Simulation summary

At the GGA-PBEsol level, the band of the umbrella of CH3 bonded to C (one mode per cell) at the reacting site after the step N-H* + Si(nPr)(OMe)3 → N-Si(nPr)(OMe)2* + MeOH on β-Si₃N₄(0001) with surface densities of 6.0 nm⁻² for NH₂ and 6.0 nm⁻² for NH (1.5 nm² cell) (remark: not checked against measurements; the product may have lower forms) shows an absolute IR intensity A per cell (E-field perpendicular to the surface) of 2.3 km/mol.

At the RPBE//rev-vdW-DF2 level, the reaction CH3CH2I* → CH3CHI* + H* on Ru(0001) precovered with 4.9 C2H5 per nm² (1.02 nm² cell) (remark: the layer has a lower arrangement that the search missed; the barrier may be too high, as the path starts above the reactants' lowest state; the layer rearranges into a higher form than its reference, and a lower one may exist; the search may have missed a lower arrangement of the layer; a reactant or product has no intact minimum; the reactant is unbound in this method, so this means little) shows an E_a from the adsorbed reactant of 2.01 eV.

According to LDA, t-phase ZrO₂ (P42/nmc) with 6.25% Sr (cation-site basis) and 3.12% compensating O vacancies (O-site basis) (clamped to the polar phase's (111) plane at -2% biaxial strain, in its own lowest orientation, one quasi-random Zr30Sr2O62 cell) (remark: the same calculation in r2SCAN+rVV10 missed its lab check) has an energy relative to the polar orthorhombic Pca2_1 film of -43.0 meV per formula unit.

At the DLPNO-CCSD(T)/CBS//B3LYP-D4 plus ωB97M-V/SMD solvation level, the aqueous oxidation of the Si-Si bond of SiF3-SiH2PH2 (a cluster model of phosphorus-doped silicon) by H2O2 (3 further explicit waters, etchant at 1 mol/L, multistep oxidation) (remark: this method missed its lab check; in ωB97M-V/SMD it lies below a neighboring minimum, so is no barrier from that side) shows a G_rel of the 2nd TS (H transfer, 25 °C, reference: reactants at infinite separation) of 41.3 kJ mol⁻¹.

At the r2SCAN molecular dynamics level, one impact of a neutral 25 eV F atom on F-terminated Si(100)-(2×1) (one F per dimer atom) (incident along the normal, on a line that passes 1.31 Å from Si 2.5 Å below the top and 0.63 Å from Si 3.9 Å below the top, slab at 0 K, depths below the host's highest atom, negative above it) (remark: one trajectory, not a mean) shows a projectile d_NN (t = 542.8 fs) of 1.70 Å.

According to r²SCAN, Al₂Pt (#225) (fluorite-type structure, in uniaxial strain normal to (110), lateral lattice held) has a volume strain ε_V in tension at ε = 1.2% of 1.2 %, a volume strain ε_V in tension at ε = 3% of 3.0 %, a volume strain ε_V in tension at ε = 6% of 6.0 %, a volume strain ε_V in tension at ε = 9% of 9.0 %, a volume strain ε_V in tension at ε = 12% of 12.0 % and a volume strain ε_V in tension at ε = 15% of 15.0 %.

According to ωB97M-V//ωB97X-D3(BJ), the gas-phase dissociative ionization e⁻ + P(NEtMe)2(OH) → P(NEtMe)2 + OH⁺ + 2 e⁻ (remark: not checked against measurements) has a 0 K thermochemical threshold energy of 17.16 eV.

At the HSE level, a Ge dangling-bond centre with two Ge and one Si neighbours near the interface of SiO₂ and relaxed Si₀.₂₅Ge₀.₇₅(001) (0.5 Å into the Si0.25Ge0.75 from interface 2, total charge 0, reaction: Ge-H → bare Ge + H in a nearby bond) (remark: one path at one site in one model; this method missed its lab check) shows an E_FS − E_IS of 1.40 eV.

According to HSE, interstitial O near the interface of SiO2 on Si(111) (0.7 Å into the Si from interface 1, bonded to 2 Si at charge 0, bonded to 2 Si at charge -2) (remark: one site in one model; its rebonding leaves an atom further out short of a bond) has a net spin magnetic moment in charge state -1 of 1 μB, a minimum bond length at the O atom (O–Si bond), charge state -1 of 1.649 Å, an IAO charge on the oxygen atom (q = -1) of -0.93 e and a largest atomic Hirshfeld spin population, on Si, charge state -1 of 0.48 μB.

According to GGA-PBEsol, Be-Ge co-doped wurtzite GaN with 4.17% Be and 4.17% Ge on the cation sites (stress-free, one quasi-random Ga44Be2Ge2N48 cell, uniform polarization reversal through the layered hexagonal structure) (remark: not checked against measurements) has a ferroelectric switching barrier of 457.0 meV per formula unit, a relative energy of the reversed state (initial state = 0, dopants not redistributed) of -0.6 meV per formula unit and a half of the polarisation reversal 2P_s along the c-axis of 135.1 μC/cm2.

According to RPBE on rescaled rev-vdW-DF2 geometries, Nb in place of one Si atom 2.1 Å below the Ru/Si-terminated CsCl-type RuSi(110) surface (remark: the same calculation in rev-vdW-DF2 missed its lab check on pure metals) has a Nb-for-Si substitution energy vs. solid niobium and silicon of 0.25 eV and an E_seg (vs. equivalent site 4.2 Å deep, negative when this site is preferred) of -0.35 eV.

According to HSE, (V_As + F) near the interface of cation-terminated In₀.₅Ga₀.₅As(001) with overlying Al₂O₃ (2.0 Å into the In0.5Ga0.5As from interface 1, the upper cation-terminated (001) face of In0.5Ga0.5As against Al2O3) (remark: one site in one model; its depth differs with its charge; this method missed its lab check) has an isotropic HFCC (115In) of the atom with the largest spin population, charge state +1 of 9654.5 MHz.

At the r2SCAN with a full core hole level, an O atom (neighbours Ga at 1.91 Å (which has 5 O), Zn at 2.12 Å (4 O), In at 2.12 Å (5 O), In at 2.37 Å (6 O); 2.41 Å from the defect) at an O vacancy (charge +2; the missing O was bonded to 2 Ga and 1 Zn; nearest metals Ga at 1.9 Å, Zn at 2.1 Å, Ga at 2.6 Å, Ga at 3.4 Å and Ga at 3.4 Å) in amorphous In-Ga-Zn oxide (In:Ga:Zn = 1:4:1) (1 eV broadening, energy scale calibrated to ZnO's measured peak) (remark: such values missed their lab check; a learned potential made the glass; includes a lasting rearrangement of the glass) shows a leading-edge position of the O K-edge XAS at σ_abs = 0.25 Mb of 531.99 eV, a center of mass of the O K-edge XAS spectrum between 528 and 548 eV of 538.42 eV, an O K-edge XANES peak energy (peak 1 of 3) of 534.8 eV, an O K-edge absorption peak energy (2nd of 3 peaks) of 538.6 eV and an O K-edge XANES peak position (peak 3 of 3) of 545.7 eV.

At the PBEsol on HSE06 geometries level, F replacing O next to Y replacing Hf (FO–YHf) in ZrHfO₄ (#7) (polar orthorhombic phase, Hf and Zr in alternate (001) planes, charge -1, spin 1/2, on the O site with 1 Hf and 2 Zr at a mean 2.11 Å, about C1 symmetry, nucleus: Hf with 7 O at 2.05 to 2.25 Å, 3.23 Å from the atom with the most spin) (remark: hardly checked against measurements for such a metal; this charge is never the stable one; the isotropic part lacks core polarization) shows an A_iso(¹⁷⁷Hf) of -3.64 MHz and a ¹⁷⁷Hf anisotropic hyperfine parameter b (A∥ = a + 2b) of 3.63 MHz.

According to r2SCAN ΔSCF, an O atom (neighbours In at 2.09 Å (which has 4 O), In at 2.12 Å (5 O), Zn at 2.17 Å (4 O), In at 2.18 Å (5 O); 2.32 Å from the defect) at an O vacancy (charge +2; the missing O was bonded to 2 In, 1 Ga and 1 Zn; nearest metals Ga at 2.1 Å, Zn at 2.4 Å, In at 2.4 Å, In at 2.7 Å and Ga at 3.0 Å) in amorphous In-Ga-Zn-O (In:Ga:Zn = 2:1:2) (remark: not checked against measurements; a learned potential made the glass; includes a lasting rearrangement of the glass; without the cell's charged background, about 0.2 eV higher per unit of positive charge) has an O 1s binding energy relative to the average for oxygen in the defect-free film of 0.47 eV.

According to HSE, Ga vacancy point defect near the junction of GaN(0001) and Al₀.₂₅Ga₀.₇₅N lattice-coherent with it in the plane (4.2 Å into the Al0.25Ga0.75N from interface 1, the Ga face, (0001), of GaN against Al0.25Ga0.75N, at a site bonded to 4 N) (remark: one site in one model; the defect moves or rebonds away from this site; this method missed its lab check) has an isotropic HFCC (14N) of the atom with the largest spin population, charge state +4 of 30.6 MHz.

According to r²SCAN, AlCo (#221) (under a constant hydrostatic pressure of 4 GPa, in tension along [111], other stresses relaxed, stress and strain counted from the hydrostatic state) (remark: run without spin, though a magnetic state lies lower at the highest stress) has a strain perpendicular to both the pulling direction and [1-10] at 15% axial extension of -2.7 %, a strain perpendicular to both the pulling direction and [1-10] at 17.5% axial extension of -3.2 %, a strain perpendicular to both the pulling direction and [1-10] at 20% axial extension of -3.7 %, a strain perpendicular to both the pulling direction and [1-10] at 22.5% axial extension of -4.1 %, a strain perpendicular to both the pulling direction and [1-10] at 25% axial extension of -4.6 % and a strain perpendicular to both the pulling direction and [1-10] at 27.5% axial extension of -5.0 %.

According to optB88-vdW//rev-vdW-DF2, the reaction HfCp2Cl2(g) + 22/7 SiH2I2(g) → HfSi(s) + 10/7 CpH(g) + SiI4(g) + 10/7 C2H4(g) + 8/7 SiI2(g) + 2 HCl(g) (remark: this method missed its lab check, putting depositions too far uphill) has a reaction energy from total electronic energies of 5.12 eV, a free energy change of the reaction at 200 °C, 1 bar of each gas of 3.23 eV, a free energy change of the reaction at 300 °C, 1 bar of each gas of 2.82 eV and a free energy change of the reaction at 400 °C, 1 bar of each gas of 2.41 eV.

According to GGA-PBEsol, the [0001] step on the (10-10) surface of Co (#194) (unreconstructed, terrace ending in a close pair of planes, one layer high, from the vicinal (2-1-10) surface with terraces 3.7 Å wide, second lowest-energy edge termination in PBEsol, whose least coordinated atom is Co with 5 neighbours) (remark: such dipoles came out smaller than the few measured ones) has a step-induced dipole moment μ per edge repeat (μ > 0 lowers the work function) of 0.312 D.

According to PBEsol at r2SCAN's lattice, Be replacing Ga (BeGa) in GaN (charge -1, C3v symmetry, local vibrational mode: the highest of 2, 2-fold degenerate, in a phonon gap) (remark: its lab check passed, but had no case like this) has a harmonic frequency of 460 cm-1.

At the r²SCAN level, an O atom (bonded to 2 Ga and 1 Zn; 3.09 Å from the defect) at an O vacancy (charge +2; the missing O was bonded to 2 Ga and 1 Zn; nearest metals Ga at 2.3 Å, Zn at 2.3 Å, Ga at 2.4 Å, Ga at 3.1 Å and Ga at 3.4 Å) in Ga-Zn-O in the amorphous phase (Ga:Zn at. ratio 2:1) (remark: not checked against measurements; a learned potential made the glass; without the cell's charged background, about 0.2 eV higher per unit of positive charge; with the core hole its sign may differ) shows an initial-state chemical shift of the O 1s binding energy from its mean in the defect-free film of 0.07 eV and a change in the atom's initial-state O 1s binding energy on introducing the defect of -0.25 eV.

At the optB88-vdW//rev-vdW-DF2 level, the reaction (CH3)2NNH2* → N(CH3)2* + NH2* on Rh(111) precovered with 2.5 Me-amd per nm² (1.57 nm² cell, Me-amd: N,N'-dimethylacetamidinate) (remark: the same calculation in rev-vdW-DF2 missed its lab check on clean surfaces' barriers; any barrier to entering the layer is left out) shows a transition-state level on the energy profile, with the gas-phase reactant as zero of -0.78 eV.

At the r2SCAN+rVV10 level, the band of the wag of CH2 bonded to two Mo and O (one mode per cell) at the reacting site after the step OMe* → H2C=O* + H* (earlier: OMe is adsorbed alone) on bare Mo(110) (1.1 nm² cell) (remark: not checked against measurements; the product may have lower forms) shows an absolute IR intensity A per cell (E-field perpendicular to the surface) of 0.2 km/mol.

According to r²SCAN, a Ga atom (bonded to 5 O; 3.04 Å from the defect) at interstitial H (charge -1; as H on metal; nearest metals Ga at 1.7 Å, In at 1.9 Å, Ga at 3.0 Å, In at 3.2 Å and In at 3.4 Å) in In-Ga-O in the amorphous phase (In:Ga at. ratio 2:1) (remark: such values missed their lab check; a learned potential made the glass; the structure isn't a minimum in HSE06; usually not the lowest form at this charge) has a ⁷¹Ga NMR quadrupolar coupling parameter C_Q of -21.7 MHz and an electric field gradient asymmetry parameter of 0.87.

At the DLPNO-CCSD(T)/CBS//B3LYP-D4 plus ωB97M-V/SMD solvation level, the oxidation of the Si-Si bond in the silicon cluster model SiH(SiH₃)F-SiH₃ by aqueous H₂O₂/HCl (3 further explicit waters, etchant at 1 mol/L, its parts already together, multistep oxidation) (remark: this method missed its lab check) shows a Gibbs free energy barrier at 25 °C (largest rise from the reactants or any preceding minimum) of 99.6 kJ mol⁻¹ and a log10(k_Eyring/s⁻¹) per bond at 25 °C with 1 mol/L pre-associated etchant of -4.7.

According to r2SCAN ΔSCF on r2SCAN+rVV10 geometries, a surface O atom (bonded to H and Si, and to B of the adsorbate; level with the adsorbate-free surface's top heavy atom) beside intact adsorbed BF3 on (100) surface of Si₀.₅Ge₀.₅ with each dimer capped by OH at silicon and H at germanium, the groups alternating sides along the row (coverage 0.82 per nm²) (remark: its lab check passed, but had no case like this; one random arrangement of the alloy) has an O 1s core-level binding energy (CLBE, from the surface's pre-adsorption vacuum level, aligned to one measured peak) of 538.54 eV.

At the HSE level, interstitial Rh (Rhᵢ) in α-Al₂O₃ (#167) (in its lowest form at each charge) (remark: not checked against measurements) shows a relaxation volume at charge +1, Fermi level at the top of the valence band of 16.8 Å3 and a ΔV_rel (q = +1, E_F = E_C) of 25.0 Å3.

According to r²SCAN, Ta at the coincidence interface of Cu(001) with TiN(001) (substituting on the most compressed Cu site, one solute atom per 0.83 nm², matched at 13:9 surface cells, rotated by 33.7°, TiN strained by 1.5% and 1.5%) (remark: not checked against measurements; an idealized interface, with no sites tried inside the TiN) has an E_seg relative to a substitutional site in bulk Cu (negative if bound) of -0.35 eV.

According to LDA on r2SCAN+rVV10 geometries, a wurtzite AlN(0001) film sandwiched between two Pt(111) electrodes under short-circuit boundary conditions (8 cation planes thick, fcc Pt strained to fit the film, abrupt single-domain model, with 1/3 N removed for each outermost cation at its top interface, at the top electrode) (remark: the same calculation in r2SCAN+rVV10 missed its lab check; an electrode reconstructed; includes any change in the interface's bonding) has a Δφ_Bn on switching P from pointing toward the electrode to pointing away from it of 1.37 eV.

At the RPBE//rev-vdW-DF2 level, Ta(CH₃)₃Cl₂* → Ta(CH₃)₂Cl₂* + CH₃* on Cl-precovered, Si-terminated TaSi₂(10-12) (7.9 Cl/nm²) (1.53 nm² cell) (remark: the surface itself rearranges; the layer rearranges into a lower form than its reference; counts from the reactant's rearranged layer; the top may be too high, as its layer is in a higher form than the reactant's; may include a further rebuilding of the surface; DFT didn't follow the whole path; the reactant is unbound in this method, so this means little) shows an E_a from the adsorbed reactant of 1.48 eV.

According to ωB97X-D3(BJ), the activated complex in the gas-phase protolytic reaction between Nb(CH₃O)₅ and N₂H₄ that yields Nb(NH₂NH)(CH₃O)₄ and CH₃OH (singlet path) has a d(Nb–O) of the breaking bond of 2.29 Å, a Nb-O Mayer bond order (breaking bond) of 0.46, a d(H–N) of the breaking bond of 1.38 Å, a H-N Mayer bond order (breaking bond) of 0.34, a bond-forming Nb···N distance of 2.18 Å and a Mayer bond order of the forming Nb-N bond of 0.75.

At the r2SCAN ΔSCF on r2SCAN+rVV10 geometries level, a C atom (in C8H24N4Ta; bonded to 3 H and N; one of 8 alike) of the adsorbed product of the step Ta(NMe2)5 → Ta(NMe2)4* + NMe2* on bare (111)-oriented copper surface (coverage 1.14 per nm²) (remark: not checked against measurements; the product may have lower forms; the hole is probably overscreened in this small cell) shows a C 1s binding energy plus the adsorbate-free surface's work function, minus the 1s binding energy of C bonded to 3 H and N in gas-phase Ta(NMe2)5 of 0.45 eV and a final-state (screening) part of the C 1s shift (relative to C bonded to 3 H and N in gaseous Ta(NMe2)5, after adding the adsorbate-free surface's work function) of -1.91 eV.